DFT results

tetragonal Sb2SnZn (I-42d, no. 122), -3% uniaxial strain parallel to [110] / PET-MAD-S 1.6+D3(BJ) (machine-learned potential) / lowest q = 0 optical phonon frequency ν_opt (minus sign if imaginary): 54.64 cm⁻¹
orthorhombic K2MgNa2P4Zn3 (Fmm2, no. 42), +3% uniaxial strain parallel to [100] / GAM / lowest q = 0 optical phonon frequency ν_opt (minus sign if imaginary): 31.28 cm⁻¹
cubic CuO (F-43m, no. 216), +2.4% uniaxial deformation along [110], cell otherwise fixed / MACE-MPA-0 (machine-learned potential) / lowest q = 0 optical phonon frequency ν_opt (minus sign if imaginary): 265.8 cm⁻¹
L10 PtV, -1% uniaxial strain parallel to [001] / PBEsol / lowest q = 0 optical phonon frequency ν_opt (minus sign if imaginary): 179.2 cm⁻¹
rhombohedral As5Au3In2 (R3m, no. 160) / MACE-MPA-0 (machine-learned potential) / lowest q = 0 optical phonon frequency ν_opt (minus sign if imaginary): 17.64 cm⁻¹
KInSe2 (P-3m1) / optB88-vdW / lowest q = 0 optical phonon frequency ν_opt (minus sign if imaginary): 86.14 cm⁻¹
TaAg2Cu3 (P4mm) / EAM (force field) (remark: doubtful: it relaxed to a cell whose proportions differ from the given one's by over 8%) / lowest q = 0 optical phonon frequency ν_opt (minus sign if imaginary): 59.31 cm⁻¹
tetragonal AuIn5La (P4/mmm, no. 123) / HSE06 / lowest q = 0 optical phonon frequency ν_opt (minus sign if imaginary): 56.42 cm⁻¹
Y3CuO6 (P-1) / MACE-MPA-0 (machine-learned potential) / lowest q = 0 optical phonon frequency ν_opt (minus sign if imaginary): 82.85 cm⁻¹
AlB2-type ScZn2, -3% biaxial strain in (0001), no Poisson relaxation / r2SCAN / lowest q = 0 optical phonon frequency ν_opt (minus sign if imaginary): 121.6 cm⁻¹
rhombohedral Al2Ga3N4P (R3m, no. 160), +0.5% (10-10) biaxial strain / PBEsol / lowest q = 0 optical phonon frequency ν_opt (minus sign if imaginary): 64.27 cm⁻¹
trigonal CCa2F2N2 (P-3m1, no. 164) / PBEsol / lowest q = 0 optical phonon frequency ν_opt (minus sign if imaginary): 103.2 cm⁻¹ / average high-frequency dielectric constant: 2.799 / orientation-averaged phonon thermal conductivity at 300 K: 6.939 W/(m·K) / lattice thermal conductivity perpendicular to the c axis at 300 K: 8.102 W/(m·K) / phonon thermal conductivity along the c-axis at 300 K: 4.612 W/(m·K) / direction-averaged lattice contribution to the thermal conductivity at 300 K with every element isotopically pure: 6.978 W/(m·K)
tetragonal Ga2HfPd (P4/mmm, no. 123) / N12 / lowest q = 0 optical phonon frequency ν_opt (minus sign if imaginary): 100.4 cm⁻¹
hexagonal HgP2 (P63/mmc, no. 194) / MACE-MPA-0 (machine-learned potential) (remark: doubtful: it relaxed to a cell whose proportions differ from the given one's by over 8%) / lowest q = 0 optical phonon frequency ν_opt (minus sign if imaginary): 12.02 cm⁻¹
trigonal In2S3Y (P-3m1, no. 164), constrained to the YSc2S3 lattice / PBEsol / lowest q = 0 optical phonon frequency ν_opt (minus sign if imaginary): 108.0 cm⁻¹
trigonal CaSe3Sn2 (P-3m1, no. 164) / PET-OMAD-S (machine-learned potential) / lowest q = 0 optical phonon frequency ν_opt (minus sign if imaginary): 50.98 cm⁻¹ / orientation-averaged phonon thermal conductivity at 300 K: 1.364 W/(m·K) / lattice thermal conductivity perpendicular to the c axis at 300 K: 1.382 W/(m·K) / phonon thermal conductivity along the c-axis at 300 K: 1.326 W/(m·K) / direction-averaged lattice contribution to the thermal conductivity at 300 K with every element isotopically pure: 1.372 W/(m·K)
tetragonal LuPt2Si2 (I4/mmm, no. 139) / HSE06 / lowest q = 0 optical phonon frequency ν_opt (minus sign if imaginary): 52.06 cm⁻¹
tetragonal AlAsGa2Sb2 (I-4m2, no. 119), -3% uniaxial strain parallel to [110] / r2SCAN / lowest q = 0 optical phonon frequency ν_opt (minus sign if imaginary): -51.29 cm⁻¹
tetragonal AuCu2InSn8 (I4/mmm, no. 139) / SevenNet-l3i5 (machine-learned potential) / lowest q = 0 optical phonon frequency ν_opt (minus sign if imaginary): 31.22 cm⁻¹
trigonal Co2Fe7 (P-31m, no. 162) / PBEsol (remark: doubtful: the cells may be in different spin or electronic states, so their differences needn't come from the stated change) / lowest q = 0 optical phonon frequency ν_opt (minus sign if imaginary): 152.1 cm⁻¹
M-O4TaY, +1% uniaxial strain parallel to [100] / PET-OMAD-S (machine-learned potential) / lowest q = 0 optical phonon frequency ν_opt (minus sign if imaginary): 110.9 cm⁻¹
rhombohedral PPt4Si (R-3m, no. 166) / HSE06 / lowest q = 0 optical phonon frequency ν_opt (minus sign if imaginary): 92.73 cm⁻¹
orthorhombic CdNZr2 (Cmcm, no. 63) / PET-OMat-S (machine-learned potential) / lowest q = 0 optical phonon frequency ν_opt (minus sign if imaginary): 59.46 cm⁻¹
AlCuN (P4/nmm), at 12 GPa / r2SCAN / lowest q = 0 optical phonon frequency ν_opt (minus sign if imaginary): 112.4 cm⁻¹